Calculated properties

DFT-LDA gives TaSi4C4Sn [P3m1] a cell volume per atom of 12.6 Å³/atom. PET-OMat-S (machine-learned potential) gives La2InN [P63/mmc] a cell volume per atom of 25.6 Å³/atom. HSEsol gives TiMoPtAl3 [#38] a cell volume per atom of 14.7 Å³/atom. PET-OMAD-S (machine-learned potential) predicts that orthorhombic LaYO3 [Pnma] (at 6 GPa) has a cell volume per atom of 14.6 Å³/atom. DFT (PBEsol) predicts that CaInF6 [#225] has a cell volume per atom of 20.0 Å³/atom. PET-MAD-S 1.6 (machine-learned potential) gives Zn2Mg2SeTe3 [#160] (uniaxially strained by -2% along [11-20]) a cell volume per atom of 29.0 Å³/atom. DFT (PBEsol) gives CdTa2O6 [Imm2] a cell volume per atom of 12.8 Å³/atom. optB88-vdW gives Ti6N [#162] a cell volume per atom of 15.3 Å³/atom. SevenNet-l3i5 (machine-learned potential) gives Y2BiO2 [#139] (biaxially strained by -2.4% in the (100) plane) a cell volume per atom of 20.2 Å³/atom. rVV10 gives YHTeSe [Pm] a cell volume per atom of 27.3 Å³/atom. PET-OMat-S (machine-learned potential) predicts that BaSr2Te3 [#164] has a cell volume per atom of 40.1 Å³/atom. DFT (PBEsol) gives LiLa2AuO2Se2 [P-4m2] (+2.4% biaxial strain in the (001) plane) a cell volume per atom of 19.0 Å³/atom. LAK predicts that D03 triiron aluminide has a cell volume per atom of 12.9 Å³/atom. HISS+SOC predicts that Na3Sc2AlSb3H3 [#146] has a cell volume per atom of 22.4 Å³/atom. MS2 predicts that MgSc2N [#166] has a cell volume per atom of 17.7 Å³/atom. r²SCAN+SOC gives Al2S2Se [#9] a cell volume per atom of 23.3 Å³/atom.